An In atom (bonded to 5 O; 3.97 Å from the defect) at interstitial H (charge -1; as H on metal; nearest metals Zn at 1.6 Å, Zn at 1.7 Å, Ga at 2.7 Å, Zn at 3.1 Å and In at 3.1 Å) in reduced-density amorphous InGaZnO4 (ρ = 5.24 g cm⁻³) was studied in r2SCAN (remark: such values missed their lab check, which had only other elements; a learned potential made the glass; usually not the lowest form at this charge), where its ¹¹⁵In C_Q equals -342 MHz and its ηQ equals 0.81.